Computed values

According to DFT-PBEsol, CoPt [Pm-3m, cubic] (remark: doubtful) has a mean Fermi velocity of 2.347 10⁵ m/s and a spin polarisation near the Fermi level of -86.84 %.
According to DFT-PBE, TiMoAl2 [P4/mmm, tetragonal] (remark: doubtful) has a mean Fermi velocity of 2.938 10⁵ m/s.
According to DFT-PBE, PtCu [Cmmm, orthorhombic] has a mean Fermi velocity of 7.343 10⁵ m/s.
At the LAK level, ThZn2 [P6/mmm, hexagonal] (remark: doubtful) shows a mean Fermi velocity of 3.523 10⁵ m/s.
According to DFT-r2SCAN, ZrMoN2 [P-3m1] has a mean Fermi velocity of 3.476 10⁵ m/s.
At the DFT (LDA) level, Ru2PtNi [P3m1, trigonal] ((0001) in-plane biaxial strain of -1.5%, no out-of-plane cell relaxation) shows a mean Fermi velocity of 3.286 10⁵ m/s.
At the optB88-vdW level, SnSbF [P-6m2, hexagonal] (remark: doubtful) shows a mean Fermi velocity of 5.965 10⁵ m/s.
According to rev-vdW-DF2, ZrN [P63/mmc, hexagonal] (uniaxial [0001] strain of +1%, laterally clamped) (remark: doubtful) has a mean Fermi velocity of 4.637 10⁵ m/s.
According to DFT-PBE, hexagonal close-packed Al (remark: doubtful) has a mean Fermi velocity of 14.59 10⁵ m/s.
At the rev-vdW-DF2 level, PbSiPAs [R3m, rhombohedral] shows a mean Fermi velocity of 10.05 10⁵ m/s.
According to DFT-PBEsol, body-centered tetragonal In (remark: doubtful) has a mean Fermi velocity of 14.49 10⁵ m/s.
According to DFT-PBE, AgCuAl [P3m1, trigonal] has a mean Fermi velocity of 9.301 10⁵ m/s.
According to revPBE, SrBiSi2 [P4/mmm, tetragonal] (at p = 0.5 GPa) (remark: doubtful) has a mean Fermi velocity of 5.526 10⁵ m/s.
According to DFT-PBE, Gd2SeP [R-3m, rhombohedral] ((0001) in-plane biaxial strain of +1.5%, no out-of-plane cell relaxation) has a mean Fermi velocity of 3.694 10⁵ m/s and a largest spin moment on one atom of 6.928 μB.
According to DFT-PBE, L12 LaPd3 (-2% biaxial strain parallel to (001)) has a mean Fermi velocity of 7.227 10⁵ m/s, an energy relative to the unstrained cell of 8.544 meV/atom and a mean in-plane stress, positive in tension of -3.716 GPa.
According to DFT-PBEsol, InSn3 [Fm-3m] (-0.8% uniaxial strain along [111]) (remark: doubtful) has a mean Fermi velocity of 10.72 10⁵ m/s.
According to DFT-PBEsol, MnFeCo2 [P2/m, monoclinic] (+1.2% biaxial strain parallel to (010)) has a mean Fermi velocity of 2.435 10⁵ m/s, a spin polarisation near the Fermi level of 1.46 %, a largest spin moment on one atom of 2.423 μB, an energy relative to the unstrained cell of 2.948 meV/atom and a mean in-plane stress, positive in tension of 3.889 GPa.
At the vdW-DF-cx level, IrAl3 [R-3m] (-0.8% uniaxial strain along [1-100]) (remark: doubtful) shows a mean Fermi velocity of 6.306 10⁵ m/s.
Experimentally, Ni3Si (Pm-3m) has a Young's modulus of 139.3 GPa. At the DFT (LDA) level, Ni3Si [Pm-3m, cubic] shows a mean Fermi velocity of 1.696 10⁵ m/s, a shear modulus (Hill average) of 125.8 GPa, a Young's modulus (Hill average) of 325.8 GPa, an elastic constant C11 of 390.1 GPa, an elastic constant C12 of 202.0 GPa and an elastic constant C44 of 152.9 GPa.
According to DFT-PBEsol, AgNiCuAl [P4mm, tetragonal] (remark: doubtful) has a mean Fermi velocity of 6.609 10⁵ m/s.
According to DFT-PBE, AgIn [P3m1, trigonal] has a mean Fermi velocity of 9.295 10⁵ m/s.
According to revPBE, hcp Rh [P63/mmc, hexagonal] (uniaxial [0001] strain of +1%, laterally clamped) (remark: doubtful) has a mean Fermi velocity of 3.649 10⁵ m/s.
At the LAK level, MoAg [Cmmm, orthorhombic] (uniaxial [001] strain of +1%) (remark: doubtful) shows a mean Fermi velocity of 5.274 10⁵ m/s.
According to rSCAN, GaAl [R-3m] (-2% biaxial strain in the (0001) plane) (remark: doubtful) has a mean Fermi velocity of 14.90 10⁵ m/s.